Simulation summary

| crystal | symmetry | case | method | remark | highest spin moment of any atom [μ_B] |
|---|---|---|---|---|---|
| strontium aluminum niobate | Fm-3m, no. 225 | Sr-site Ta, sublattice concentration 1/8 | DFT-HSE06 | doubtful | 0.435 |